Calculated properties

* Pb2SiGeC2 (space group P3m1): DFT (PBEsol) E_f 0.79 eV per atom
* 3R-YCuO2, ε_biax = -1% in the (11-20) plane: DD-RSH-CAM+SOC computed bandgap 4.85 eV; vs observed: unstrained YCuO2 (phase not stated): optical gap = 3.5 eV
* Mg6S5Se (space group P-3m1): HSE03 computed bandgap 2.69 eV
* MnGa4 (space group Im-3m), +2% biaxial strain in the (111) plane, other dimensions held: rMS-RPBEl total magnetic moment per atom 0.00 μ_B/atom